Computed values

amorphous 2:3:1 indium-gallium-zinc oxide, Ga atom (bonded to 5 O at 1.86 to 2.13 Å), melt-quench model no. 1, without defects by LAK on r²SCAN geometries (remark: such values missed their lab check; a learned potential made the glass) -> ⁷¹Ga quadrupolar coupling constant C_Q -21.3 MHz
bare monoclinic ZrO2(-111), etch step CCl4(g) → CCl3 (near the surface, with no covalent bond to it) + Cl (on 1 Zr), where the CCl3 is held as a cation (CCl4 breaking its C-Cl bond), 1.33 nm² cell by RPBE//r²SCAN+rVV10 (remark: not checked against measurements) -> E_ads before reaction (negative = bound) 0.35 eV, reaction energy relative to the separated reactants 1.46 eV
MoOF₄ adsorbate on Mo(321) by detailed balance with unit sticking on RPBE//rev-vdW-DF2 (remark: the same calculation in rev-vdW-DF2 missed its lab check on binding energies; some starts fell apart, so it may be short-lived) -> base-10 logarithm of the desorption rate constant in s⁻¹ at 200 °C -11.0, base-10 logarithm of the desorption rate constant in s⁻¹ at 300 °C -6.1, base-10 logarithm of the desorption rate constant in s⁻¹ at 400 °C -2.6
tetragonal (P4mm) BaTiO₃(001) sandwiched between short-circuited Pt(001) electrodes, 21 cation planes thick, ending in BaO, fcc Pt strained to fit the film, abrupt single-domain model, planes counted from the interface that the polarization points away from by r²SCAN+rVV10 (remark: not checked against measurements) -> mean net Bader charge on the cations of cation layer 13 1.56 e, mean net Bader charge on the cations of cation layer 14 2.28 e, mean net Bader charge on the cations of cation layer 15 1.56 e, mean net Bader charge on the cations of cation layer 16 2.28 e, mean net Bader charge on the cations of cation layer 17 1.56 e, mean net Bader charge on the cations of cation layer 18 2.28 e
HCN on Al/Ir-terminated IrAl(110) by optB88-vdW//rev-vdW-DF2 (remark: the same calculation in rev-vdW-DF2 missed its lab check on binding energies) -> ΔG_ads (harmonic approximation, 200 °C, 10 Pa) 0.15 eV, ΔG_ads (harmonic approximation, 300 °C, 10 Pa) 0.40 eV, ΔG_ads (harmonic approximation, 400 °C, 10 Pa) 0.65 eV
the reaction SiI2* → SiI* + I* on Si-terminated PtSi(011) (axes b < a < c) by rev-vdW-DF2 -> Si–I distance in the transition state, breaking bond 2.93 Å, modulus of the imaginary harmonic frequency of the transition structure on a rigid slab 16 cm⁻¹, net charge on the adsorbate at the saddle point (Bader partitioning) 0.06 e, zero-point energy contribution to the forward activation barrier -0.01 eV
zincblende GaAs, nitrogen atom occupying an arsenic lattice site neighboring a gallium vacancy (NAs–VGa), charge -1, spin 1, about Cs symmetry, nucleus: As with 3 Ga at 2.44 to 2.46 Å, with the most spin, mean of 2 alike by PBEsol on HSE06 geometries (remark: the isotropic part lacks core polarization; in a test radical the isotropic part was over 25% off the all-electron value) -> ⁷⁵As isotropic hyperfine coupling constant a_iso 136 MHz, ⁷⁵As anisotropic hyperfine constant b (A∥ = a + 2b) 46.7 MHz
α-cristobalite SiO₂(101) with 4.9 Q³ silanols/nm², C atom (in C3H7Cl2HfO; bonded to H, O and 2 C) of the adsorbed product of the step O-HfCl3* + iPrOH → O-HfCl2(OiPr)* + HCl (earlier: HfCl4 binds at O-H and loses Cl as HCl), surface coverage 0.61 nm⁻² by PBEsol ΔSCF on r²SCAN+rVV10 geometries (remark: its lab check passed, but had no case like this; the product may have lower forms) -> E_B(C 1s) (adsorbate-free surface E_vac = 0, calibrated to one experimental line) 291.98 eV
CuCl₂(001), reaction CuH* + Cl* → Cu vacancy + CuHCl(g) at a top Cu atom (originally bonded to 4 Cl), surface area of 1.67 nm² per cell by rev-vdW-DF2//r²SCAN+rVV10 (remark: not checked against measurements; a lower magnetic state may exist; a state may be metastable; its electronic state is in doubt) -> energy to desorb the etch product 3.48 eV
Al(C₂H₅)Cl adsorbate on Al₃Ti(110), Al-terminated by optB88-vdW//rev-vdW-DF2 (remark: the same calculation in rev-vdW-DF2 missed its lab check) -> ΔE_f [Al(s), CH₄(g), HCl(g), H₂(g) reference] -1.11 eV
c-Si, substitutional tin dopant neighboring an interstitial fluorine atom (Sn_Si–Fᵢ), charge -1, atom: Si with 1 F at 1.82 Å, 3 Si at 2.36 Å and 1 Sn at 2.61 Å, 1.8 Å from the defect by HSE06 ΔSCF on r²SCAN geometries (remark: such values missed their lab check; one k-point can split like atoms by about 0.3 eV; the frozen core may make Si's shifts 10 to 20% too large) -> Si 2p core-level shift relative to the perfect crystal -0.07 eV
H₃O⁺-mediated Y–O bond hydrolysis in Y(OH)₂(H₂O)–OY(OH)₂(H₂O) (Y₂O₃ cluster model) in aqueous solution, hydrolytic pathway, 1 M etchant, 3 added explicit waters by LC-ωPBE-D3(BJ)/SMD//B3LYP-D4 (remark: this method missed its lab check; the metal has fewer neighbors than in many solids, so may react far more easily than its film; the metal may hold too few waters; ωB97M-V's barriers on metals are below measured ones; forms with a further bridge, which can be much lower, were left out) -> Δ‡G at 25 °C (greatest increase from the reactants or any preceding local minimum) 52.7 kJ mol⁻¹, lg(k/s⁻¹) per bond from Eyring theory at 25 °C and c(etchant) = 1 mol/L 3.6
gas-phase reaction Si(CH3)3(NHSi(CH3)3) + cyclo[NHSiH2NHSiH2] → Si(CH3)3(cyclo[NSiH2NHSiH2]) + Si(CH3)3(NH2), second reactant: a molecular model of a silazane ring of two Si; surface modeled: silicon nitride by ωB97X-D3(BJ) (remark: a structure keeps a stray imaginary mode) -> ΔS‡(298 K, 1 bar) relative to separated reactants on the singlet surface -198.1 J/(mol K), zero-point energy of the singlet transition state relative to the separated reactants 5.5 kJ mol⁻¹
CuAu-ordered Ga₀.₅Al₀.₅As [P4̄m2], interstitial silicon atom (Siᵢ), ordered alloy, elemental reference states for all atomic chemical potentials by DFT-HSE06 (remark: a lower state may be missing; the guest may have taken a host atom's site; not checked against measurements) -> E_form at the VBM (q = +4) 1.73 eV
RhF₆(s), molecular crystal, space group Pnma, 4 formula units per primitive cell, hypothetical packing copied from the Ir analogue by PBE0-D4//rev-vdW-DF2 (remark: the same calculation in rev-vdW-DF2 missed its lab check on differences between like compounds) -> electronic energy change on sublimation (no vibrational terms) 37.6 kJ mol⁻¹, latent heat of sublimation at 298 K 32.7 kJ mol⁻¹, D4 contribution to ΔE_sub (static) 43.6 kJ mol⁻¹
the gas-phase reaction [Ga(NEt2)3]2 → 2 Ga(NEt2)3 by ωB97M(2)//PBE0-D3(BJ) (remark: not checked against measurements) -> ΔH_diss at 298 K 153.7 kJ mol⁻¹
ordered Hf₀.₅Zr₀.₅O₂ [Pc], hafnium vacancy neighboring an oxygen vacancy (VHf–VO), polar orthorhombic phase, Hf and Zr in alternate (001) planes, charge -3, spin 1/2, on the O site with 2 Hf and 1 Zr at a mean 2.11 Å, about C1 symmetry, nucleus: Hf with 6 O at 2.02 to 2.23 Å, 3.54 Å from the atom with the most spin by r²SCAN on HSE06 geometries (remark: hardly checked against measurements for such a metal; the isotropic part lacks core polarization) -> isotropic component of the ¹⁷⁷Hf hyperfine tensor 106 MHz, ¹⁷⁷Hf anisotropic hyperfine parameter b (A∥ = a + 2b) 9.81 MHz
bare Ru(10-10), reaction aniline → NHPh* + H* (by N-H scission), 0.92 nm² cell by rev-vdW-DF2//r²SCAN+rVV10 (remark: r2SCAN+rVV10 missed its lab check on barriers; its electronic state is in doubt; r2SCAN+rVV10's magnetism here may be an artefact) -> activation energy E_a referenced to the adsorbed state 0.85 eV, ΔE‡ relative to the separated reactants -2.02 eV
HfO₂(1̄11) (monoclinic, hydroxylated, terminal OH 2.3/nm², bridging OH 2.3/nm²), band of the bend of CH bonded to two C (mixed with the C-C stretch of CH bonded to two C; skeletal bend at C bonded to two C and N; the 2nd highest in wavenumber of 9 such; one mode per cell) at the reacting site after the step OH* + aniline → NHPh* + H2O, in-plane cell area of 1.3 nm² by r²SCAN+rVV10 (remark: such values missed their lab check in r2SCAN+rVV10; the product may have lower forms) -> harmonic vibrational frequency 1475 cm⁻¹
TaAs [I4₁md], isolated [110] wire in vacuum, 1.28 nm in diameter,, 36-atom Ta₁₈As₁₈ repeat unit by PBEsol on rescaled r²SCAN geometries (remark: not checked against measurements; partly reconstructed from the ideal cut) -> energy per atom relative to the bulk crystal at 0 K 0.586 eV per atom, (E − E_bulk)/A at 0 K (A the nominal surface area) 1.75 J m-2
Si2N2O [Cmc21], F on O's site next to a vacancy of Si, charge -1, spin 1, about C1 symmetry, nucleus: Si with 1 O at 1.62 Å and 3 N at 1.69 to 1.74 Å, 3.41 Å from the atom with the most spin by r²SCAN on HSE06 geometries (remark: the isotropic part lacks core polarization) -> A_iso(²⁹Si) 17.4 MHz, b(²⁹Si) (A∥ = a + 2b) -0.78 MHz
amorphous GaZnO_x (Ga/Zn = 1/1), O atom (neighbours Zn at 1.91 Å (which has 2 O), Zn at 2.00 Å (4 O), Zn at 2.03 Å (5 O), Zn at 2.05 Å (4 O); 3.24 Å from the defect) at an O vacancy holding one H (charge 0; as H on metal; the missing O was bonded to 2 Ga and 2 Zn; nearest metals Zn at 1.9 Å, Ga at 2.1 Å, Ga at 2.1 Å, Zn at 2.3 Å and Zn at 3.2 Å) by DFT-r2SCAN (remark: not checked against measurements; a learned potential made the glass; this form is never the stable one in HSE06) -> contact hyperfine parameter for O-17 -37.3 MHz, ¹⁷O hyperfine principal value (smallest in magnitude) -25.1 MHz, ¹⁷O hyperfine tensor eigenvalue of second-largest magnitude -25.4 MHz, ¹⁷O hyperfine coupling A_zz (largest-magnitude principal value) -61.3 MHz
amorphous 1:2:1 indium-gallium-zinc oxide, O atom (bonded to 1 In and 3 Ga; to 2 In and 2 Ga without the defect; 2.12 Å from the defect) at an O vacancy (charge 0; the missing O was bonded to 1 In and 2 Ga; nearest metals In at 1.6 Å, Ga at 1.7 Å, Ga at 2.1 Å, Ga at 3.5 Å and Ga at 3.7 Å) by HSE06 on r²SCAN geometries (remark: such values missed their lab check; a learned potential made the glass) -> ¹⁷O quadrupole coupling C_Q (eQV_zz/h) 2.69 MHz
β-Si₃N₄, antimony atom occupying a silicon lattice site (SbSi), charge 0, spin 1/2, about Cs symmetry, nucleus: Si with 4 N at 1.70 to 1.73 Å, 3.23 Å from the atom with the most spin by DD-PBE0 on HSE06 geometries (remark: this charge is never the stable one; the isotropic part lacks core polarization) -> A_iso(²⁹Si) -10.0 MHz, b(²⁹Si) (A∥ = a + 2b) -1.12 MHz